Calculated properties

Crystal; Symmetry; System; Method; Remark; E_vac − EF [eV]
Fe3CoNi3; R3m; (11-20) face, t_film = 4.9 Å; r2SCAN; -; 4.23
BeTl2GeTe4; I-42m; (001) face, t_film = 9.8 Å; PBEsol; doubtful; 4.82
GdPt2Si2; P4/nmm; (100) surface, 6.3 Å film; BEEF-vdW; -; 4.49
TaW2Mo; Imm2; (010) surface, 9.0 Å film; PBEsol; -; 4.77
Ti3TaW4; Cmm2; (100) face, t_film = 7.9 Å; r2SCAN+SOC; -; 3.83
W3Mo2; R-3m; (0001) face, t_film = 13.6 Å; MS-PBEl; -; 4.14
MgLaAgSi2; I-4m2; (100) surface, 8.5 Å film; r2SCAN; -; 3.68
Cu7GaSi2; I4/mmm; (100) face, t_film = 4.0 Å; r2SCAN+SOC; doubtful; 4.62
Po; Pm-3m; (311) surface, 5.0 Å film; r2SCAN+D3(BJ); -; 4.87
Nb5Cu; P4/mmm; (110) surface, 4.7 Å film; r2SCAN+SOC; -; 4.40
CrB-type VB; Cmcm; (100) surface, 7.5 Å film; r2SCAN; -; 4.16
Pd5Zn2Si; Pbam; (100) surface, 5.4 Å film; r2SCAN+D3(BJ); -; 4.38
CaPdBi; Pnma; (100) face, t_film = 3.7 Å; PBEsol; -; 3.50
Hf2IrSi2; Immm; (100) face, t_film = 7.5 Å; HSE06; -; 4.35
Ca3MnGa3Ge2; P-62m; (10-10) face, t_film = 12.0 Å; PBEsol; -; 3.00
Sc2Ni6B; Fm-3m; (111) face, t_film = 4.3 Å; LDA; -; 4.42
TiPt4; -; (001) slab, ca. 14 Å thick, in the ordered crystal's own setting, outermost Pt sites occupied by Au; r2SCAN; -; 5.26
Y3AgZn2; P4/mmm; (101) face, t_film = 10.1 Å; LDA; -; 2.85
nickel bismuthide; Cmcm; (100) face, t_film = 3.7 Å; r2SCAN+rVV10; -; 4.36
Pd2NiAu; R-3m; (10-10) face, t_film = 6.4 Å; r2SCAN; -; 4.91
Y3PTe2; -; (10-10) slab, thickness t ≈ 11 Å (ordered-cell indices); MVS; -; 3.44
HfFeGe; P4/nmm; (001) surface, 12.4 Å film; HSE06; -; 3.77
OsO2Cl2; -; selenium on the chlorine site (Se(Cl)) in a sheet, substituted fraction x = 1/8; LDA; doubtful; 6.57
ScCr6Ge6; P6/mmm; (10-11) face, t_film = 11.5 Å; PBEsol; doubtful: the cells may be in different spin or electronic states, so their differences needn't come from the stated change; 4.62
SrHfB2C2; P-3m1; (11-20) surface, 5.9 Å film; PBEsol; -; 2.57
Sc4SnC2Se; P-6m2; (11-20) face, t_film = 6.8 Å; PBEsol; -; 2.96
Pd3S2; R32; (10-11) face, t_film = 8.7 Å; r2SCAN+rVV10; -; 4.91
Ag5Al3; C2/m; (100) face, t_film = 4.6 Å; r2SCAN+SOC; -; 4.22
Co5Pt2; C2/m; (001) surface, 11.4 Å film; r2SCAN; -; 4.57
Pd5Ni; P4/mmm; (101) surface, 5.3 Å film; HISS; doubtful; 4.73
WMo; Amm2; (010) face, t_film = 4.4 Å; r2SCAN+SOC; -; 4.53
Fe6PtPdNi2; P4mm; (110) face, t_film = 3.7 Å; HSEsol; -; 4.64